We ran r²SCAN+rVV10 on Ag2GeS3 in Cmc21 and found that its crystal density is 4.85 g/cm^3, its E_hull (compound itself excluded from the hull) is 13 meV atom⁻¹ and its cohesion energy is 3.55 eV atom⁻¹. Experiment gives it a density of 4.82 g/cm³ (orthorhombic, experimental).